Ti on Al's site next to Y on Al's site in wurtzite AlN [P63mc] (charge -1, spin 1, about Cs symmetry, nucleus: Al with 4 N at 1.85 to 1.92 Å, 2.87 Å from the atom with the most spin, mean of 2 alike) was studied in PBEsol on HSE06 geometries (remark: the isotropic part lacks core polarization), where its isotropic component of the aluminum-27 hyperfine interaction equals 7.69 MHz and its ²⁷Al dipolar hyperfine coupling b (A_∥ = a_iso + 2b) equals 0.45 MHz.